Simulation summary

Formula	Symmetry	Theory	Result
Y2Ir3Si	P63/mmc	r2SCAN	average net Bader charge per Y atom 1.66 e; average net Bader charge per Ir atom -1.31 e; average net Bader charge per Si atom 0.60 e
monoclinic La3Rh2Ir	C2/m, No. 12	r2SCAN	average net Bader charge per La atom 1.34 e; average net Bader charge per Rh atom -1.24 e; average net Bader charge per Ir atom -1.55 e
hexagonal Ca3CuGa3Si2	P-62m, No. 189	r2SCAN	average net Bader charge per Ca atom 1.33 e; average net Bader charge per Cu atom -0.64 e; average net Bader charge per Ga atom -0.25 e; average net Bader charge per Si atom -1.30 e
hexagonal ScTi2B6	P6/mmm, No. 191	r2SCAN	average net Bader charge per Sc atom 1.56 e; average net Bader charge per Ti atom 1.54 e; average net Bader charge per B atom -0.77 e
hexagonal Mg2Pd3Sn3	P63/mcm, No. 193	r2SCAN	average net Bader charge per Mg atom 1.59 e; average net Bader charge per Pd atom -1.31 e; average net Bader charge per Sn atom 0.25 e
RbBrCl3	P1	r2SCAN+rVV10	average net Bader charge per Rb atom 0.88 e; average net Bader charge per Br atom 0.13 e; average net Bader charge per Cl atom -0.34 e
orthorhombic CaAg2	Imma, No. 74	r2SCAN	average net Bader charge per Ca atom 1.40 e; average net Bader charge per Ag atom -0.70 e
tetragonal K2CdGeTe4	I-42m, No. 121	r2SCAN+rVV10	average net Bader charge per K atom 0.79 e; average net Bader charge per Cd atom 0.60 e; average net Bader charge per Ge atom 0.46 e; average net Bader charge per Te atom -0.66 e
tetragonal Ti4Ir5Al	P4/mmm, No. 123	r2SCAN	average net Bader charge per Ti atom 1.57 e; average net Bader charge per Ir atom -1.67 e; average net Bader charge per Al atom 2.10 e
hexagonal YAgAu4	P6/mmm, No. 191	r2SCAN	average net Bader charge per Y atom 1.91 e; average net Bader charge per Ag atom 0.11 e; average net Bader charge per Au atom -0.50 e
YAu4Zn6	P-6m2	r2SCAN	average net Bader charge per Y atom 1.85 e; average net Bader charge per Au atom -1.06 e; average net Bader charge per Zn atom 0.40 e
tetragonal Hf2PdZn	P4/mmm, No. 123	r2SCAN	average net Bader charge per Hf atom 1.33 e; average net Bader charge per Pd atom -1.61 e; average net Bader charge per Zn atom -1.04 e
monoclinic Dy4N2Te3	P21/c, No. 14	r2SCAN+rVV10	average net Bader charge per Dy atom 1.86 e; average net Bader charge per N atom -1.79 e; average net Bader charge per Te atom -1.29 e
tetragonal Y4In3Ga	P4/mmm, No. 123	r2SCAN	average net Bader charge per Y atom 1.41 e; average net Bader charge per In atom -1.37 e; average net Bader charge per Ga atom -1.51 e
HfSe2S	P21/m	r2SCAN+rVV10	average net Bader charge per Hf atom 2.12 e; average net Bader charge per Se atom -0.47 e; average net Bader charge per S atom -1.17 e
CsRb3Cl4	Pm-3m	r2SCAN+rVV10	average net Bader charge per Cs atom 0.84 e; average net Bader charge per Rb atom 0.86 e; average net Bader charge per Cl atom -0.85 e
orthorhombic Sr2IrSi3	Fmmm, No. 69	r2SCAN	average net Bader charge per Sr atom 1.41 e; average net Bader charge per Ir atom -2.08 e; average net Bader charge per Si atom -0.24 e
tetragonal Ca2Rh5ZnB2	P4/mbm, No. 127	r2SCAN	average net Bader charge per Ca atom 1.30 e; average net Bader charge per Rh atom -0.54 e; average net Bader charge per Zn atom 0.22 e; average net Bader charge per B atom -0.06 e
tetragonal Pd5Cu2Ag	I4/mmm, No. 139	r2SCAN	average net Bader charge per Pd atom -0.14 e; average net Bader charge per Cu atom 0.30 e; average net Bader charge per Ag atom 0.10 e
tetragonal MgNi2RhC	P4/mmm, No. 123	r2SCAN	average net Bader charge per Mg atom 1.61 e; average net Bader charge per Ni atom -0.02 e; average net Bader charge per Rh atom -0.56 e; average net Bader charge per C atom -1.00 e
triclinic TiV(PO4)2	P1, No. 1	r2SCAN+U	average net Bader charge per Ti atom 2.37 e; average net Bader charge per V atom 1.78 e; average net Bader charge per P atom 3.91 e; average net Bader charge per O atom -1.50 e
Sr2Pd2Ag	Immm	r2SCAN	average net Bader charge per Sr atom 1.32 e; average net Bader charge per Pd atom -1.03 e; average net Bader charge per Ag atom -0.59 e
orthorhombic YGa5	Cmmm, No. 65	r2SCAN	average net Bader charge per Y atom 1.52 e; average net Bader charge per Ga atom -0.30 e
trigonal LaSc3Cu8	P3m1, No. 156	r2SCAN	average net Bader charge per La atom 1.12 e; average net Bader charge per Sc atom 1.46 e; average net Bader charge per Cu atom -0.69 e
orthorhombic Ca3Ni6Sb4As2	Immm, No. 71	r2SCAN	average net Bader charge per Ca atom 1.42 e; average net Bader charge per Ni atom -0.22 e; average net Bader charge per Sb atom -0.45 e; average net Bader charge per As atom -0.59 e
monoclinic K2NbBr2Cl4	C2/m, No. 12	r2SCAN+rVV10	average net Bader charge per K atom 0.88 e; average net Bader charge per Nb atom 2.13 e; average net Bader charge per Br atom -0.63 e; average net Bader charge per Cl atom -0.66 e
hexagonal Ta3GeB2	P63/mmc, No. 194	r2SCAN	average net Bader charge per Ta atom 1.41 e; average net Bader charge per Ge atom -0.89 e; average net Bader charge per B atom -1.67 e
monoclinic Ba2Sr3Sb4	P21/c, No. 14	r2SCAN+rVV10	average net Bader charge per Ba atom 1.27 e; average net Bader charge per Sr atom 1.37 e; average net Bader charge per Sb atom -1.66 e
monoclinic Pd8AuP2	C2/m, No. 12	r2SCAN	average net Bader charge per Pd atom 0.00 e; average net Bader charge per Au atom -0.25 e; average net Bader charge per P atom 0.13 e
rhombohedral Ca2AgAtO6	R3, No. 146	r2SCAN	average net Bader charge per Ag atom 0.84 e; average net Bader charge per Ca atom 1.62 e; average net Bader charge per At atom 3.12 e; average net Bader charge per O atom -1.20 e
monoclinic TlAgHgTe2	C2/m, No. 12	r2SCAN+rVV10	average net Bader charge per Tl atom 0.46 e; average net Bader charge per Ag atom 0.10 e; average net Bader charge per Hg atom 0.14 e; average net Bader charge per Te atom -0.35 e
CaMg3Ga4	P4/mmm	r2SCAN	average net Bader charge per Ca atom 1.27 e; average net Bader charge per Mg atom 1.51 e; average net Bader charge per Ga atom -1.45 e